Calculated properties

Q: What does r²SCAN give for In-doped wurtzite GaN with In on 16.7% of cation sites ((0001) film, -1% biaxial strain, Ga40In8N48 SQS cell, homogeneous polarization switching via the h-BN-like structure) (remark: not checked against measurements)?
A: The polarization switching barrier is 585.9 meV per formula unit, the ΔE(reversed − initial), same dopant site occupancy is 0.2 meV per formula unit and the spontaneous polarisation along c, taken as half the switched charge is 132.2 μC cm⁻².

Q: What does RPBE//rev-vdW-DF2 give for SiH3 adsorbed on Si-terminated tetragonal MoSi2(112) precovered with 4.8 Cl per nm² (1.24 nm² cell) (remark: the same calculation in rev-vdW-DF2 missed its lab check on clean surfaces; the surface itself rearranges; the layer rearranges into a higher form than its reference, and a lower one may exist)?
A: The formation energy ΔE_f with respect to gaseous SiH4 and H2 is 0.44 eV and the adsorption energy penalty vs. the clean surface (positive = weaker binding) is 0.95 eV.

Q: What does DD-r2SCAN give for the Ca–Li complex (Ca_Al–Li_Al) in aluminum nitride (ground-state configuration in each charge state) (remark: the pair may not be bound; not checked against measurements)?
A: The relaxation volume in charge state -3 with the Fermi level at the valence band maximum is 16.2 Å^3, the relaxation volume at charge -3, Fermi level at the bottom of the conduction band is -4.9 Å^3, the ∂E^f/∂ε_biax, (001) plane, tensile ε > 0, q = -3, E_F = VBM is -763 meV/%, the strain derivative of the defect formation energy for uniaxial stress along [100] (tensile strain positive), charge state -3, E_F at the VBM, minimum over defect orientations is -273 meV/% and the max ∂E_form/∂ε for [100] uniaxial stress, tension positive, maximum taken over orientations, charge state q = -3, ε_F = VBM is -271 meV/%.

Q: What does TASK give for an O vacancy near the interface of amorphous Al2O3 on amorphous SiO2 (1.2 Å into the amorphous Al2O3 from interface 1) (remark: one site in one model; the defect moves or rebonds away from this site; the same calculation in HSE06 missed its lab check)?
A: The 0/-2 trap level above the valence band edge of amorphous Al2O3 is 4.24 eV.

Q: What does HSE give for a manganese substitutional in carbon (C) (space group No. 227) (net spin moment: 2 μB for charge +1, 1 μB for charge 0) (remark: such values missed their lab check)?
A: The lattice relaxation energy in charge state +1, starting from the relaxed structure of charge state 0 is 0.06 eV, the S_HR in charge state +1, from the geometry of charge state 0 is 0.50, the accepting-mode phonon energy ħΩ for charge state +1, along the +1/0 configuration coordinate is 111 meV, the lattice relaxation energy in charge state 0, starting from the relaxed structure of charge state +1 is 0.06 eV, the S_HR in charge state 0, from the geometry of charge state +1 is 0.50 and the accepting-mode phonon energy ħΩ for charge state 0, along the +1/0 configuration coordinate is 113 meV.

Q: What does ωB97M-V//ωB97X-D3(BJ) give for the gas-phase abstraction Nb(CH3O)5 + OH → Nb(CH3O)4(HCHO) + H2O?
A: The Eckart tunneling correction factor for the highest transition state at 100 °C is 1, the Eckart tunneling correction factor for the highest transition state at 200 °C is 1, the Eckart tunneling correction factor for the highest transition state at 300 °C is 1 and the Eckart tunneling correction factor for the highest transition state at 400 °C is 1.

Q: What does r2SCAN molecular dynamics give for the recoil ejection of SiBr from the surface of dimerized Si(100) (2×1) carrying 1.7 Br atoms/nm² on former H sites of an adlayer of one H per dimer atom (COM kick to SiBr along the outward normal, E_recoil = 19.06 eV, 3 Si-Si bonds to slab, group's Si at depth 2.08 Å from topmost atom, A_cell = 1.18 nm², T = 0 K, one run)?
A: The ΔPE at 9.02 fs is 0.93 eV, the ΔPE at 18.4 fs is 2.66 eV, the ΔPE at 28.02 fs is 4.39 eV, the ΔPE at 37.97 fs is 5.57 eV, the ΔPE at 50.03 fs is 6.61 eV and the ΔPE at 60.82 fs is 7.48 eV.

Task: estimate the RPBE on r2SCAN geometries result for W on the Si site (W_Si) in cubic nickel disilicide (space group Fm-3m) (remark: not checked against measurements).
Answer: dissolution energy of W with elemental bulk W and Si as reference states 1.64 eV

Q: What does r2SCAN+rVV10 on rev-vdW-DF2 geometries give for an ordered monolayer of the phosphonic acid C12H27O3P (R-PO(OH)2 → RPO3H* + ½ H2, R = dodecyl) on bare Pd(111) (5.09 molecules per nm², 1 per cell) (remark: this kind of calculation missed its lab check; r2SCAN+rVV10's magnetism here may be an artefact; such changes were mostly too negative)?
A: The work function change upon coating is -1.55 eV.

Task: estimate the rev-vdW-DF2 result for AlH2(CH3O)* → AlH(CH3O)* + H* over the clean Al-terminated D023-ZrAl3(110) surface.
Answer: TS Al···H distance (bond cleavage) 3.17 Å, ν_imag of the transition state (magnitude, slab frozen) 311 cm-1, net charge on the adsorbate at the saddle point (Bader partitioning) -1.23 e and zero-point energy contribution to the forward activation barrier -0.06 eV

Task: estimate the DLPNO-CCSD(T)/CBS//B3LYP-D4 plus ωB97M-V/SMD solvation result for the aqueous reaction Si(NH2)3-NH2 + HF2⁻ (Si–N scission, SiN_x cluster model) (+1 explicit H₂O, etchant 1 mol/L, alternative associative pathway (not the lowest-barrier one found)) (remark: this method missed its lab check; with so few waters the barrier may be far off; ωB97M-V's Si-N barriers are far below those from measured etch rates).
Answer: Gibbs free energy barrier at 25 °C (largest rise from the reactants or any preceding minimum) 64.5 kJ mol⁻¹

Task: estimate the r2SCAN ΔSCF result for an In atom (with a share of the trapped electrons; neighbours O at 2.05, 2.06, 2.18 and 2.39 Å; nearest metal Ga at 2.66 Å; 1.82 Å from the defect) at an O vacancy holding one H (charge -1; as H on metal; the missing O was bonded to 3 In and 1 Ga; nearest metals Ga at 1.6 Å, In at 1.8 Å, In at 2.3 Å, In at 2.7 Å and In at 3.4 Å) in In-Ga-Zn oxide (amorphous, 3:1:1 metal atomic ratio) (remark: not checked against measurements; a learned potential made the glass; metals trap two of the electrons, and in HSE06 such forms are almost never as stable as charge +1; without the cell's charged background, about 0.2 eV higher per unit of positive charge).
Answer: In 3d BE shift vs. mean In BE of the defect-free film -0.17 eV

Task: estimate the DD-RSH-CAM result for Re on the Ce site (Re_Ce) in ceria (CeO2) (space group Fm-3m).
Answer: E_ZPL (hole capture, initial charge +2) 2.70 eV, relaxation energy E_rel (hole capture, initial charge +2) 1.09 eV, mean phonon energy of the q → q + 1 hole-capture transition with q = +2 80 meV, classical barrier height E_b for nonradiative h⁺ capture at q = +2 0.60 eV, emission peak energy for radiative hole capture in charge state +2 1.61 eV and FWHM at 300 K of the luminescence from hole capture by a centre of charge +2 0.73 eV

Task: estimate the G0W0@ωB97X-D3(BJ)//ωB97X-D3(BJ) result for gaseous Ir(Me-amd)(C2H4)2 (name: (N,N'-dimethylacetamidinato)bis(ethylene)iridium) (remark: not checked against measurements).
Answer: electron binding energy of occupied level 13, numbered downward from the highest with degenerate levels taken together 14.3 eV, electron binding energy of occupied level 14, numbered downward from the highest with degenerate levels taken together 14.6 eV, electron binding energy of occupied level 15, numbered downward from the highest with degenerate levels taken together 14.8 eV, electron binding energy of occupied level 16, numbered downward from the highest with degenerate levels taken together 15.8 eV, electron binding energy of occupied level 17, numbered downward from the highest with degenerate levels taken together 16.4 eV and electron binding energy of occupied level 18, numbered downward from the highest with degenerate levels taken together 17.4 eV

Task: estimate the r2SCAN with HSE06 band edges result for B on Se's site in MgZn7Se8 (space group F-43m) (an ordered alloy, on the 16e site with 4 Zn neighbours at a mean 2.47 Å, in the growth that favours it most, with chemical potentials relative to the elements of -0.01 eV for B and -1.7 eV for Se) (remark: not checked against measurements).
Answer: defect formation energy at the valence band maximum (q = +3) 1.87 eV, defect formation energy at the valence band maximum (q = +2) 2.77 eV, defect formation energy at the valence band maximum (q = +1) 3.54 eV, defect formation energy at the valence band maximum (q = 0) 4.34 eV, defect formation energy at the valence band maximum (q = -1) 5.48 eV and defect formation energy at the valence band maximum (q = -2) 7.37 eV

Q: What does r2SCAN-D4//ωB97X-D3(BJ) give for the reactant complex of the gas-phase protolysis WH(CH3O)Cp2 + CH3OH → W(CH3O)2Cp2 + H2 (singlet) (remark: not checked against measurements)?
A: The ΔH(298 K) relative to separated reactants is -44.1 kJ mol⁻¹.

Q: What does r2SCAN+rVV10 give for CaTiO3 (perovskite, 8 f.u.) with 1 Bi-for-Ca and 1 Li-for-Ca substitutions (lowest in energy of the configurations tested, no applied stress, space group Pm) (remark: not checked against measurements)?
A: The O character of the VBM is 0.79, the Bi character of the VBM is 0.17 and the proportion of the conduction band edge derived from titanium states is 0.95.

Q: What does r2SCAN-D4//ωB97X-D3(BJ) give for the gas-phase dissociation Sc(OAc)3 → Sc(OAc)2 + OAc (remark: not checked against measurements)?
A: The BDE at 0 K is 5.46 eV.

Q: What does LAK on r2SCAN geometries give for an O atom (bonded to 1 In and 3 Zn; 3.29 Å from the defect) at interstitial H (charge -1; as a hydroxyl; nearest metals Zn at 2.4 Å, Zn at 2.5 Å, Zn at 2.7 Å, Zn at 2.8 Å and Zn at 2.8 Å) in amorphous ternary oxide containing indium and zinc in a mole ratio of 1 to 5 (remark: such values missed their lab check; a learned potential made the glass; it may ionize in a larger cell; metals trap two of the electrons, and in HSE06 such forms are almost never as stable as charge +1)?
A: The ¹⁷O quadrupole coupling constant (C_Q) is -1.79 MHz.

Q: What does r²SCAN give for B on Ga's site next to interstitial N in wurtzite GaN (space group P63mc) (charge +2, Cs symmetry, local vibrational mode: the 6th highest of 11, mostly of atoms other than the defect's N and B, in a phonon gap) (remark: its lab check passed, but had no case like this)?
A: The harmonic wavenumber ν̃ is 520 cm-1.

Task: estimate the HSE06 on r2SCAN geometries result for an O atom (bonded to 2 In and 1 Zn; 2.72 Å from the defect) at an O vacancy holding two H (charge 0; as two H on metals; the missing O was bonded to 2 In, 1 Ga and 1 Zn; nearest metals In at 2.0 Å, In at 2.2 Å, Ga at 2.3 Å, Zn at 2.8 Å and Ga at 3.3 Å) in In-Ga-Zn oxide (amorphous, 3:1:2 metal atomic ratio) (remark: such values missed their lab check; a learned potential made the glass; includes a lasting rearrangement of the glass).
Answer: ¹⁷O quadrupole coupling constant (C_Q) 5.05 MHz

Task: estimate the ωB97M-V/SMD//B3LYP-D4 result for third transition state, F⁻(aq) cleavage of Si-Ge in Si(GeH3)(OH)2-GeH3 (cluster model of SiGe) (2 further explicit waters, etchant at 1 mol/L, associative path; at this point: H transfer).
Answer: net atomic charge of the silicon centre from intrinsic atomic orbitals 1.62 e and IAO charge q(Ge) of the leaving atom -0.12 e

Task: estimate the HSE06 ΔSCF on r2SCAN+rVV10 geometries result for a C atom (bonded to 3 H and C; C-C 1.52 Å) of intact adsorbed Hf(NEtMe)4 on surface-fluorinated (-111)-oriented monoclinic HfO2 (fluorine areal density 18.3 nm⁻²) (surface concentration Γ = 0.76 nm⁻²) (remark: not checked against measurements; the surface is metastable, as it has a lower form; a bond of the surface opens).
Answer: shift in C 1s binding energy from that of C bonded to 3 H and another C in tetrakis(ethylmethylamino)hafnium vapour 1.73 eV

Task: estimate the harmonic transition-state theory on RPBE//rev-vdW-DF2 result for the reaction Ru(EtCp)2* + O* → Ru(EtCp)* + cyclo[C(CH2CH3)CHCH(O)CHCH]* on Ru(10-11) (remark: only an estimate, as no saddle converged).
Answer: log₁₀(k_1/s⁻¹), forward step, per site with θ = 1 for each adsorbed reactant, T = 200 °C -3.6, log₁₀(k_1/s⁻¹), forward step, per site with θ = 1 for each adsorbed reactant, T = 300 °C -0.6, log₁₀(k_1/s⁻¹), forward step, per site with θ = 1 for each adsorbed reactant, T = 400 °C 1.6 and log10 of the reverse reaction rate per site in s⁻¹ at unit coverages and 300 °C -9.7

Task: estimate the HISS result for O vacancy with added H near the amorphous ZrO2/amorphous Al2O3 interface (at a depth of 0.1 Å in amorphous Al2O3 from interface 1) (remark: one site in one model; includes a wider rearrangement of the stack; a lower structure may be missing; the passivant doesn't stay bonded at the defect; its depth differs with its charge; not checked against measurements).
Answer: energy of reaction for passivation, atoms referenced to H2 molecules, Fermi energy at midgap of a-ZrO2 (negative = exothermic) -1.01 eV

Task: estimate the GGA-PBEsol result for SnS-type Janus monolayer Si2SSe having Si–S atoms on the top face and Si–Se atoms on the bottom face (polar displacement along the zigzag axis, polar-form lattice) (remark: not checked against measurements; the gap closes away from the polar form, so it's sensitive to the k-mesh; the gap closes, so it's sensitive to the k-mesh).
Answer: ΔE vs. the polar structure 405.51 meV per 4-atom cell

Q: What does PBE0-D3(BJ) on r2SCAN+rVV10 geometries give for the reaction P-O + HCl → P-Cl + H-O of one molecule with one P-O bond in borophosphosilicate glass with three B and two P to 14 Si (modelled as Si28B6P4O75) (at one 1.57 Å bond picked for a low transition state, with the attacked P bonded to 4 O, and the leaving O to 1 P and 1 Si at an angle of 151° to the bond) (remark: the glass is a bond-switching model)?
A: The theoretical gamma-point energy gap of the simulation cell before exposure to the molecule is 7.81 eV, the theoretical zone-center band gap of the supercell with the intact molecule next to the reaction site is 7.25 eV and the theoretical Γ–Γ gap of the periodic cell in the product configuration is 7.83 eV.

Task: estimate the HISS result for Se substituted for the threefold N of a dangling bond backed by two Al and one Ga, near the interface of Si3N4 with the polar faces of Al0.25Ga0.75N (interface 2 (Si3N4 on N-polar Al0.25Ga0.75N(000-1)), 1.0 Å into the Al0.25Ga0.75N) (remark: one site in one model; the carrier is trapped on other atoms nearby; its depth differs with its charge; the same calculation in HSE06 missed its lab check).
Answer: (+2/+1) charge transition level above the VBM of Al0.25Ga0.75N 1.18 eV

Task: estimate the LDA result for Hf0.25Zr0.75O2 in the tetragonal P42/nmc structure with La replacing 6.25% of the cations, charge-balanced by vacancies on 1.56% of the O sites (relaxed lattice parameters and positions (zero stress), one Zr23Hf7La2O63 SQS, no configurational averaging) (remark: not checked against measurements).
Answer: smallest pseudocubic lattice constant 5.062 Å, b_pc (a_pc ≤ b_pc ≤ c_pc) 5.067 Å and long-axis lattice parameter of the pseudocubic cell 5.131 Å

Task: estimate the LAK on r2SCAN geometries result for a Ga atom (bonded to 6 O at 1.90 to 2.17 Å) in amorphous ternary oxide containing indium and gallium in a mole ratio of 1 to 1 (no defects, quench #5) (remark: such values missed their lab check; a learned potential made the glass).
Answer: gallium-71 quadrupolar coupling C_Q 11.0 MHz

Q: What does r2SCAN+rVV10 give for the ligand transfer F* + AlCl(CH3)2 → Cl* + AlF(CH3)2, which hands Cl to a top La atom (originally bonded to 9 F; already with 2 Cl in place of as many F) on (0001)-oriented LaF3 surface (A = 1.33 nm² per surface cell) (remark: the saddle may be that of another motion)?
A: The Bader atomic charge of the reacting fluorine atom in the transition-state structure is -0.88 e, the Bader atomic charge of the reacting aluminum atom in the transition-state structure is 2.42 e and the Bader atomic charge of the reacting chlorine atom in the transition-state structure is -0.75 e.

Task: estimate the PBE0-D3(BJ)//ωB97X-D3(BJ) result for the gas-phase dissociative ionization e⁻ + InCl2(SMe) → InCl2 + SMe⁺ (rearranged) + 2 e⁻ (remark: not checked against measurements).
Answer: minimum energy thermochemically required for the reaction at 0 K 10.71 eV